DFT results

formula, symmetry, system, functional, remark, result
diamond cubic Si, -, "defect pair of a substitutional Te atom and a F interstitial (Te(Si)–F(i)), charge +1, C3v symmetry, local vibrational mode: the only one, mainly a stretch of Si-F", r²SCAN, -, "wave number within the harmonic approximation 614 cm-1; harmonic vibrational frequency (64-site supercell, single k-point) 606 cm-1; harmonic LVM frequency ω with one ³⁰Si instead of ²⁸Si at a distance of 1.70 Å from the defect F atom 607 cm-1"
Zr adatom on Al-terminated D023 Al3Zr(110), -, "non-reconstructed surface, lowest-γ termination", RPBE + transition-state theory with r2SCAN vibrations, the same calculation in r2SCAN missed its lab check on pure metals' adatoms; its lowest form is Zr on Al's site plus Al adatom, "log10 of the surface-defect hopping diffusivity in cm²/s at 300 °C, parallel to [-110] -11.5; log10 of the mass-transfer surface diffusivity δ_s·D_s in cm^3/s along [-110] at 100 °C, stoichiometric composition -42.8; log10 of the mass-transfer surface diffusivity δ_s·D_s in cm^3/s along [-110] at 300 °C, stoichiometric composition -31.3; log10 of the mass-transfer surface diffusivity δ_s·D_s in cm^3/s along [-110] at 400 °C, stoichiometric composition -28.1"
V_O in amorphous In-Ga-Zn-O (In:Ga:Zn = 1:3:6 at. ratio), -, 154-atom model no. 1, DD-PBE0 + transition-state theory with r2SCAN prefactors, a learned potential made the glass; not checked against measurements, "effective activation energy of defect diffusion, charge state +2, 100 to 400 °C 1.78 eV; Arrhenius pre-exponential of the diffusivity as log10(D_0 in cm²/s), q = +2, T = 100–400 °C -0.2"
SiH3CH3(ads) → CH3(ads) + SiH3(ads) on mixed-terminated (Si/Ti) Ti5Si3(0001), -, -, r2SCAN+rVV10//rev-vdW-DF2, "the same calculation in rev-vdW-DF2 missed its lab check; run without spin, with rev-vdW-DF2's change with spin added; the program warned about an electronic state; it probably has a faster way to split", "activation barrier relative to the adsorbed reactant 1.26 eV; apparent activation barrier, referenced to the gas-phase reactant -1.40 eV"
"Si3N4 (amorphous, rearranged, with NH2 and NH)", -, "one impact of a neutral 15 eV Ar atom, incident along the normal, aimed at a point 0.1 Å from the highest Si atom, on a line that passes 0.60 Å from H 0.7 Å above the top and 0.66 Å from N at the top, slab at 0 K", r2SCAN molecular dynamics, "the total energy wasn't well conserved; one trajectory, not a mean; a learned potential made the glass", highest recoil energy among the slab's silicon atoms 0.77 eV; highest recoil energy among the slab's nitrogen atoms 6.52 eV; highest recoil energy among the slab's hydrogen atoms 0.82 eV
cubic Sc2O3, -, "Al substitutional on Sc (Al(Sc)), ground-state configuration in each charge state", HSE, its two charges lie on unlike sites or axes; not checked against measurements, "ε(+/0) − E_v 0.49 eV; ∂(ε(+1/0) − E_VBM)/∂P -14 meV/GPa; shift per unit pressure of the (+1/0) trap depth measured from the conduction band edge, E_C − E_T 22 meV/GPa"
InGaZnO4, P2/m, "defect pair of a Ga-on-Zn antisite defect and a N substitutional on O (Ga(Zn)–N(O)), Ga and Zn ordered in rows, charge +1, spin 1/2, on the O site with 2 Ga and 2 Zn at a mean 2.03 Å, about Cs symmetry, nucleus: Zn with 4 O at 1.93 to 2.02 Å, 2.55 Å from the atom with the most spin", HSE, -, C_Q(⁶⁷Zn) 8.50 MHz; EFG asymmetry (V_xx − V_yy)/V_zz 0.59; net unpaired spin inside the atomic Voronoi polyhedron 0.014 electrons; s-projected spin magnetization within the atom's PAW sphere -0.004 electrons; p-projected spin magnetization within the atom's PAW sphere -0.003 electrons; N_d↑ − N_d↓ in the atom's PAW sphere 0.015 electrons
homogeneous gas-phase protolytic reaction between MoO2Cl2 and N2H4 producing MoO2(NH2NH)Cl and HCl, -, -, transition-state theory with Eckart tunneling on PBE0-D3(BJ)//ωB97X-D3(BJ), the same calculation in ωB97M-V missed its lab check on rates, "log10 k at 100 °C (high-pressure limit, k in cm³ molecule⁻¹ s⁻¹) -16.6; log10 k at 200 °C (high-pressure limit, k in cm³ molecule⁻¹ s⁻¹) -16.2; log10 k at 300 °C (high-pressure limit, k in cm³ molecule⁻¹ s⁻¹) -16.0; log10 k at 400 °C (high-pressure limit, k in cm³ molecule⁻¹ s⁻¹) -15.8"
monoclinic HfO2, P21/c, "Si migration by the interstitial mechanism, path: the lowest for long-range travel within one plane, charge +4", HSE, not checked against measurements, "lowest principal component of the activation elastic dipole tensor, transition state minus the orientation average of the ground state (positive if the crystal expands) -19.3 eV; intermediate principal value of the saddle-point elastic dipole tensor relative to the orientation-averaged ground state (positive = expansive) 4.9 eV; largest eigenvalue of ΔP_ij = P_ij(saddle) − ⟨P_ij(ground state)⟩ averaged over orientations (positive for lattice expansion) 18.2 eV"
gas-phase dissociative electron attachment e⁻ + GeHMe → GeMe⁻ + H, -, -, ωB97M-V//ωB97X-D3(BJ), not checked against measurements, thermodynamic threshold (T = 0 K) 2.17 eV
Si₂Ge≡Si• centre near the interface of SiO2 on Si0.5Ge0.5(001) pseudomorphically strained to Si, -, "0.8 Å into the Si0.5Ge0.5 from interface 2, total charge 0, reaction: Si• + HF → Si-F + H", HSE06 + transition-state theory with a kT/h prefactor, "one path at one site in one model; the bonds that change differ from those named; the released atom ends up bonded, not free; not checked against measurements", log10(k_f/s⁻¹) with zero-point energy correction at 125 °C -2.2; log10(k_f/s⁻¹) with zero-point energy correction at 400 °C 4.2; log10(k_rev/s⁻¹) with zero-point energy correction at 125 °C -11.8; log10(k_rev/s⁻¹) with zero-point energy correction at 400 °C -1.5
wurtzite GaN, P63mc, "Si substitutional on N (Si(N)), net charge -1 per defect, number density 1 x 10^20/cm^3, scattering by free charge carriers excluded", r2SCAN + T-matrix and Boltzmann transport, this method missed its lab check on dopants that give free carriers; the defect's scattering is probably a little low; the change in the bonds probably reaches beyond the atoms calculated, in-plane (⊥ c) lattice thermal conductivity at 300 K 129 W/mK; c-axis lattice thermal conductivity κ_L at 300 K 132 W/mK
OH-terminated a-MoO3 (4.1 OH/nm²) as a model for molybdenum native oxide, -, "reaction O-H* + Ru(C6H6)(chd) → O-Ru(chd)(C6H6·H)* (Ru(C6H6)(chd) = (benzene)(1,3-cyclohexadiene)ruthenium), 1.46 nm² periodic slab model", r2SCAN+rVV10, not checked against measurements; one patch of a glass that a learned potential made, energy of the adsorbed products relative to the separated reactants -1.28 eV
amorphous In-Ga-Zn oxide (In:Ga:Zn = 1:1:2), -, "O atom (bonded to 1 In, 1 Ga and 1 Zn; 2.66 Å from the defect) at an O vacancy (charge 0; the missing O was bonded to 2 Ga and 1 Zn; nearest metals Ga at 1.5 Å, Ga at 1.8 Å, Ga at 3.2 Å, Zn at 3.3 Å and Zn at 3.4 Å)", LAK on r2SCAN geometries, such values missed their lab check; a learned potential made the glass; includes a lasting rearrangement of the glass, ¹⁷O quadrupole coupling constant (C_Q) -4.64 MHz
the gas-phase dissociation AlFCl → AlF + Cl, -, -, B2GP-PLYP-D3(BJ)//ωB97X-D3(BJ), not checked against measurements, BDE(0 K) 2.89 eV
GaAl7N8, Cm, "C substitutional on N (C(N)), ordered alloy, 2a site coordinated by 3 Al and 1 Ga at an average distance of 1.91 Å", r²SCAN, the spin is unsure, number of unpaired spins in charge state +5 0.0; number of unpaired spins in charge state +3 0.0; number of unpaired spins in charge state +2 3; number of unpaired spins in charge state +1 2; number of unpaired spins in charge state 0 1; number of unpaired spins in charge state -1 0.0
the reaction SiClN(CH3)2* → SiN(CH3)2* + Cl* on Ni-terminated δ-Ni2Si(100) (axes b < a < c), -, -, rev-vdW-DF2, this method missed its lab check, activation barrier relative to the adsorbed reactant 0.37 eV
extra La atom in organosilicate glass (SiCOH) with CH2 as a quarter of its bridges, -, "charge 0 e, most stable site in each amorphous cell, cell-averaged", DD-PBE0 on r2SCAN geometries, not checked against measurements; the glass is a bond-switching model, dissolution energy with respect to a free La atom -2.25 eV
B substituting for Si at the coincidence interface of tetragonal MoSi2(110) with Ti-terminated TiN(111), -, "one solute atom per 0.71 nm², matched at 4:9 surface cells, rotated by 0.1°, TiN strained by 0.9% and 0.6%", RPBE, "not checked against measurements; an idealized interface, with no sites tried inside the TiN", energy change on moving the solute from a substitutional site in bulk MoSi2 to the most stable segregation site -0.87 eV
ZnTe, F-43m, "intrinsic stacking fault on (111), with 10×10²⁰ free electrons per cm³", r²SCAN, not checked against measurements, fault energy per unit area 20.0 mJ/m²
amorphous In-Ga-Zn oxide (In:Ga:Zn = 10:1:1), -, "In atom (neighbours O at 2.08, 2.11, 2.21 and 2.39 Å; H at 1.80 Å; nearest metal Ga at 3.29 Å; 1.8 Å from the defect) at interstitial H (charge -1; as H on metal; nearest metals In at 1.8 Å, In at 2.7 Å, In at 2.7 Å, In at 3.1 Å and In at 3.1 Å)", HSE06 ΔSCF on r2SCAN geometries, "not checked against measurements; a learned potential made the glass; usually not the lowest form at this charge; without the cell's charged background, about 0.2 eV higher per unit of positive charge", ΔBE(In 3d) relative to the In mean in the defect-free film -0.06 eV
GeSi3, P-4m2, "Ag on Ge's site, an ordered alloy", r²SCAN, "may be far off, from a poor partition", "net atomic charge of Ag from Bader analysis, defect charge state 0 -0.48 e"
a-SiO2 with an OH site density of 4.1 sites/nm², -, "reaction O-H* + Hf(NMe2)4 → O-Hf(NMe2)3* + HNMe2 (Hf(NMe2)4 = tetrakis(dimethylamido)hafnium) at a full inhibitor layer of benzotriazole (bound by benzotriazole + OH* → C6H4N3* + H2O; 2.1 per nm²), 10 Pa gas pressure, 1.45 nm² cell", transition-state theory on r2SCAN+rVV10, not checked against measurements; one patch of a glass that a learned potential made; the slab has a lower form; with estimated vibrations, log10 k_des (k_des in s⁻¹) for the gaseous product at 250 °C 10.7; log10 of the reactive sticking coefficient at 250 °C -5.9
"amorphous mixed oxide of indium, gallium and zinc in the atomic proportions 1:2:1", -, "O atom (bonded to 3 In and 1 Ga; 3.67 Å from the defect) at interstitial H (charge +1; as a hydroxyl; nearest metals In at 2.7 Å, Ga at 2.9 Å, In at 2.9 Å, Ga at 3.2 Å and Ga at 3.3 Å)", r²SCAN, "such values missed their lab check; a learned potential made the glass; includes a lasting rearrangement of the glass; the sign means little, as η is near 1", ¹⁷O quadrupole coupling constant (C_Q) 4.18 MHz; electric-field-gradient (EFG) asymmetry η 0.93
"one Na adatom on unsupported graphene with a hexagonal hexavacancy, one whole carbon ring taken out", -, adatom at its binding site, r2SCAN+rVV10, this method missed its lab check, normal distance to the central plane of the 2D layer 0.00 Å
the gas-phase dissociation SiMeI⁺ → SiMe + I⁺, -, -, ωB97M-V//ωB97X-D3(BJ), not checked against measurements, dissociation energy (T = 0 K) 5.08 eV
copper substituted on the Al sublattice at the symmetric (101)[010] tilt grain boundary in θ-CuAl2, -, solute coverage 1.08 atoms/nm², LAK + Landauer transport, the same calculation in r2SCAN missed its lab check on pure metals' clean boundaries; a lower structure of the clean boundary exists; may not be converged, change in specific resistance relative to the clean grain boundary -0.018 fΩ m²; areal resistance 0.659 fΩ m²; 1 − T̄ (T̄ = mean electron transmission probability) 38.7 %; Landauer G/A 0.5870 ×10¹⁵ S/m²
gas-phase ion-pair formation e⁻ + ScCl2(SMe) → ScCl(SMe)⁺ + Cl⁻ + e⁻, -, -, CCSD(T)//ωB97X-D3(BJ), not checked against measurements, thermodynamic threshold (T = 0 K) 8.32 eV
"adsorbed RuO4 on an isolated S-deficient MoS2 monolayer, one out of every 16 upper-face S atoms being absent", -, "coverage 0.72 per nm², reacted: split into RuO3 (unbound) and O (on Mo), 1 Ru-O bond opened", HSE06-D3//r2SCAN+rVV10, not checked against measurements; other products may be lower, "reaction energy for chemisorption from the gas, with reaction at the surface (negative = exothermic) -3.49 eV"
amorphous In-Ga-Zn oxide (In:Ga:Zn = 2:1:1), -, "O atom (bonded to 3 Ga; 2.75 Å from the defect) at an O vacancy (charge +2; the missing O was bonded to 1 In, 2 Ga and 1 Zn; nearest metals Ga at 2.1 Å, Ga at 2.2 Å, In at 2.7 Å, Ga at 3.0 Å and Zn at 3.1 Å)", LAK on r2SCAN geometries, such values missed their lab check; a learned potential made the glass; includes a lasting rearrangement of the glass, ¹⁷O quadrupole coupling constant (C_Q) 4.98 MHz
gas-phase ion-pair formation e⁻ + Al(iPr)Cl → Al(iPr)⁺ + Cl⁻ + e⁻, -, -, PBE0-D3(BJ)//ωB97X-D3(BJ), not checked against measurements, thermodynamic threshold (T = 0 K) 7.35 eV
gas-phase dissociation GeMe(CF3) → GeMe + CF3, -, -, r2SCAN-D4//ωB97X-D3(BJ), not checked against measurements, BDE(0 K) 2.61 eV